DFT-r2SCAN predicts that N occupying the oxygen site in a-InGaZnO4 cooled from the melt at 270 K/ps (at an O site originally bonded to Ga at 1.89 Å, Zn at 2.04 Å, Zn at 2.04 Å, Zn at 2.10 Å) (remark: a learned potential made the glass; not checked against measurements, and a related check on crystals missed; one site in one model; may include the glass's own relaxation) has an E(1-/1+) - E_VBM of 0.89 eV.
CCSD(T)//ωB97X-D3(BJ) predicts that the gas-phase electron-impact dissociative ionization CrOF + e⁻ → F⁺ + CrO + 2e⁻ (remark: not checked against measurements; some of this molecule's thresholds have a large triples correction) has a thermodynamic threshold energy at 0 K of 23.16 eV.
rev-vdW-DF2 predicts that the band of the twist of CH2 bonded to C and Si (mixed with the rock of CH3 bonded to C; the higher in wavenumber of 2 such; one mode per cell) at the reacting site after the step Si-H* + Si(nPr)Cl3 → Si-Si(nPr)Cl2* + HCl on Si(100)-(2×1) with the dangling bond of each dimer atom saturated by H (1.2 nm² cell) (remark: not checked against measurements; the product may have lower forms) has an absolute IR intensity A per cell (E-field perpendicular to the surface) of 1.1 km/mol.
r2SCAN + Landauer transport gives Ta at the Σ9 (114)[1-10] symmetric tilt boundary in body-centred cubic Mo (substituting for Mo, 4.75 solute atoms per nm²) (remark: this method missed its lab check on pure metals' clean boundaries; may not be converged) a solute-induced increase in specific grain boundary resistance of -0.047 fΩ m², an AR of 0.844 fΩ m², a ⟨R⟩, average electron reflection probability of 50.9 % and an area-normalised Landauer conductance, G/A of 0.6033 ×10¹⁵ S/m².
PBE0-D3(BJ)//ωB97X-D3(BJ) gives the gas-phase dissociative electron attachment e⁻ + GeCl(OH)3 → GeCl(OH)2 + OH⁻ (remark: not checked against measurements) a thermodynamic threshold energy at 0 K of 2.59 eV.
B2GP-PLYP-D3(BJ)//ωB97X-D3(BJ) predicts that the gas-phase dissociation BMe2(OSiH3) → BMe2 + SiH3O (remark: not checked against measurements) has a bond strength (BDE, 0 K) of 6.43 eV.
RPBE//r2SCAN+rVV10 gives the etch step *HfBr + HBr(g) → *HfBr-Br + H (on 1 O) (HBr splitting its H-Br bond; once the site has reacted with 1 HBr) on clean (-111) facet of m-HfO2 (1.31 nm² cell) (remark: not checked against measurements; other bonds change too; the product isn't quite the equation's) a reaction energy ΔE_r from the isolated reactants to the product of -0.21 eV.
DFT-HSE06 gives Ti substituting for Al (Ti_{Al}) in ScAl7N8 in Cm (an ordered alloy, on the 2a site with 4 N neighbours at a mean 1.91 Å) (remark: this method missed its lab check) a maximum stable charge state of 1 e and a lowest thermodynamically stable charge state of -1 e.
r2SCAN+rVV10 gives polar Pca2₁ Hf0.5Zr0.5O2 with cation-site fractions of 3.12% La and 3.12% Ta (stress-free, one quasi-random Hf15Zr15LaTaO64 cell, uniform polarization reversal with the polar and spacer layers swapping roles) (remark: not checked against measurements; another path to the same state is lower) a transition-state energy for polarization switching, relative to the initial polar state of 82.5 meV per formula unit.
DFT-r2SCAN gives indium-doped zinc blende Al0.67Sc0.33N, 2.08 at.% on the cation sublattice (stress-free, one quasi-random Al31Sc16InN48 cell) (remark: not checked against measurements) a unit-cell dimension a of 4.550 Å.
ωB97M-V//r2SCAN+rVV10 gives the reaction GeH4(g) + Cl* → GeH3* + HCl(g) (exchange with a surface group; the two bonds swap partners) at a surface Ge atom on (110) face of germanium capped with chlorine atoms (1.36 nm² cell) (remark: not checked against measurements; includes a rearrangement after desorption; includes the strain of a crowded layer) an energetic span of the reaction path, desorption included (largest rise from any state to a later one) of 2.70 eV.
DFT-PBEsol predicts that randomly placed H atoms on N sites in Mo2N in I41/amd (6.2 per 100 lattice sites, or 19% of the N sites) (remark: the perfect host distorts too; even the perfect host changes shape in PBEsol, so it may not keep this structure) has a typical nearest-neighbour H–H separation of 3.92 Å, a typical interatomic distance from hydrogen to the closest nitrogen atom of 2.89 Å, a typical interatomic distance from hydrogen to the closest molybdenum atom of 1.97 Å, a typical nearest-neighbour N–N separation of 2.83 Å, a typical interatomic distance from nitrogen to the closest molybdenum atom of 2.09 Å and a typical nearest-neighbour Mo–Mo separation of 2.74 Å.